Simulation summary

Calculations on the aqueous cleavage of the Si-C bond of Si(OH)3-CH2SiH3 (a cluster model of SiC or SiCO) by HF2⁻ (3 further explicit waters, etchant at 1 mol/L, associative path) with B3LYP-D4/C-PCM (remark: this method missed its lab check) yield a Gibbs energy rise at 25 °C (between the two points that set ωB97M-V's barrier) of 166.4 kJ/mol.
Calculations on the aqueous cleavage of the Si-O bond of SiH(OSiH3)2-OSiH3 (a cluster model of hydrogen silsesquioxane) by water (helped by H3PO4) (3 further explicit waters, etchant at 1 mol/L, associative path) with B3LYP-D4/C-PCM (remark: this method missed its lab check) yield a Gibbs energy rise at 25 °C (between the two points that set ωB97M-V's barrier) of 84.0 kJ/mol.
Calculations on Si–N bond rupture upon HF attack on the silicon nitride model compound Si(NH2)2F-NH2 in aqueous media (3 further explicit waters, etchant at 1 mol/L, associative path) with B3LYP-D4/C-PCM (remark: this method missed its lab check; ωB97M-V's Si-N barriers are far below those from measured etch rates) yield a Gibbs energy rise at 25 °C (between the two points that set ωB97M-V's barrier) of 23.1 kJ/mol.
Calculations on Si–N bond rupture upon H3PO4 attack on the silicon nitride model compound Si(OH)3-NH2 in aqueous media (4 further explicit waters, etchant at 1 mol/L, associative path) with B3LYP-D4/C-PCM (remark: this method missed its lab check; ωB97M-V's Si-N barriers are far below those from measured etch rates) yield a Gibbs energy rise at 25 °C (between the two points that set ωB97M-V's barrier) of 14.6 kJ/mol.
Calculations on the hydrolytic cleavage of the Si-C bond in aqueous SiF3-CH3 (a cluster representing a low-k OSG dielectric) (1 further explicit water, in pure water, associative path) with B3LYP-D4/C-PCM (remark: this method missed its lab check; a lower path may exist) yield a Gibbs energy rise at 25 °C (between the two points that set ωB97M-V's barrier) of 202.0 kJ/mol.
Calculations on TaO(OH)2–OTaO(OH)2 + H3O⁺(aq) (Ta–O acid hydrolysis, Ta2O5 cluster model) (4 further explicit waters, etchant at 1 mol/L, hydrolysis) with B3LYP-D4/C-PCM (remark: this method missed its lab check; the metal has fewer neighbors than in many solids, so may react far more easily than its film; the metal may hold too few waters; ωB97M-V's barriers on metals are below measured ones; forms with a further bridge, which can be much lower, were left out) yield a Gibbs energy rise at 25 °C (between the two points that set ωB97M-V's barrier) of 70.4 kJ/mol.
With B3LYP-D4/C-PCM, we obtain for the aqueous-phase Si-O bond-breaking reaction between the HF2⁻ anion and SiH3-OH (3 further explicit waters, etchant at 1 mol/L, associative path) (remark: this method missed its lab check) a Gibbs energy rise at 25 °C (between the two points that set ωB97M-V's barrier) of 60.5 kJ/mol.
With B3LYP-D4/C-PCM, we obtain for the HF-aided aqueous reaction of water with the SiO2 model cluster Si(OH)2F-OSiH3 that breaks the Si–O bond (3 further explicit waters, etchant at 1 mol/L, associative path) (remark: this method missed its lab check) a Gibbs energy rise at 25 °C (between the two points that set ωB97M-V's barrier) of 70.6 kJ/mol.
Calculations on the cleavage of the Si–Si bond in the Si cluster model SiH2(SiH3)-SiH3 by HF in water (3 further explicit waters, etchant at 1 mol/L, direct path with no adduct) with B3LYP-D4/C-PCM (remark: this method missed its lab check) yield a Gibbs energy rise at 25 °C (between the two points that set ωB97M-V's barrier) of 122.1 kJ/mol.
With B3LYP-D4/C-PCM, we obtain for the aqueous cleavage of the Sn-O bond of Sn(OH)3-OGa(OH)2(H2O) (a cluster model of an oxide of In, Ga, Zn or Sn, such as IGZO or ITO) by HF with H3O⁺ (3 further explicit waters, etchant at 1 mol/L, its parts already together, a path on which the metal first binds the new group) (remark: this method missed its lab check; the metal has fewer neighbors than in many solids, so may react far more easily than its film; the metal may hold too few waters; ωB97M-V's barriers on metals are below measured ones; forms with a further bridge, which can be much lower, were left out) a Gibbs energy rise at 25 °C (between the two points that set ωB97M-V's barrier) of 48.6 kJ/mol.
Calculations on Si(OSiH3)3–OH + H3O⁺(aq) (Si–O acid hydrolysis, SiO2 cluster model) (3 further explicit waters, etchant at 1 mol/L, associative path) with B3LYP-D4/C-PCM (remark: this method missed its lab check; probably too high, as the hydronium must stay beside the bond) yield a Gibbs energy rise at 25 °C (between the two points that set ωB97M-V's barrier) of 81.6 kJ/mol.
With B3LYP-D4/C-PCM, we obtain for the aqueous oxidation of the Si-Si bond of Si(SiH3)2(OH)-SiH3 (a cluster model of silicon) by H2O2 with H3O⁺ (3 further explicit waters, etchant at 1 mol/L, its parts already together, one-step oxidation) (remark: this method missed its lab check) a Gibbs energy rise at 25 °C (between the two points that set ωB97M-V's barrier) of 100.2 kJ/mol.
With B3LYP-D4/C-PCM, we obtain for the aqueous cleavage of the Si-N bond of SiCl(OH)2-NHSiH3 (a cluster model of nitride with leftover Cl) by water (helped by H3PO4) (3 further explicit waters, etchant at 1 mol/L, associative path) (remark: this method missed its lab check; ωB97M-V's Si-N barriers are far below those from measured etch rates) a Gibbs energy rise at 25 °C (between the two points that set ωB97M-V's barrier) of 48.1 kJ/mol.
Calculations on Ga(OH)F(H2O)–OGa(OH)2(H2O) + H3O⁺(aq) (Ga–O acid hydrolysis, Ga2O3 cluster model) (3 further explicit waters, etchant at 1 mol/L, hydrolysis) with B3LYP-D4/C-PCM (remark: this method missed its lab check; the metal has fewer neighbors than in many solids, so may react far more easily than its film; the metal may hold too few waters; ωB97M-V's barriers on metals are below measured ones; forms with a further bridge, which can be much lower, were left out) yield a Gibbs energy rise at 25 °C (between the two points that set ωB97M-V's barrier) of 34.9 kJ/mol.
With B3LYP-D4/C-PCM, we obtain for the attack of aqueous HF on Si(GeH3)(SiH3)(OH)–H (molecular model of SiGe) with Si–H bond rupture (3 further explicit waters, etchant at 1 mol/L, associative path) (remark: this method missed its lab check) a Gibbs energy rise at 25 °C (between the two points that set ωB97M-V's barrier) of 78.8 kJ/mol.
With B3LYP-D4/C-PCM, we obtain for the aqueous cleavage of the Si-N bond of Si(OH)3-NHSiH3 (a cluster model of silicon nitride) by F⁻ (3 further explicit waters, etchant at 1 mol/L, associative path) (remark: this method missed its lab check; ωB97M-V's Si-N barriers are far below those from measured etch rates) a Gibbs energy rise at 25 °C (between the two points that set ωB97M-V's barrier) of 76.5 kJ/mol.